DFT results

A (111) slab of Ni (about 12 Å thick, with iron in place of the outermost nickel) was studied in PBEsol, where its magnetic moment equals 1.3 μ_B/atom.
Within r2SCAN+rVV10, MnNiCl2Br2 in C2/m is found to have a magnetic moment of 1.2 μ_B/atom.
a face-centered cubic Co(111) slab (slab thickness = 4.1 Å) was studied in PBE, where its magnetic moment equals 1.7 μ_B/atom.
Within LDA, a sheet of ScFeCl6 in R3 (1 layer) is found to have a magnetic moment of 0.6 μ_B/atom.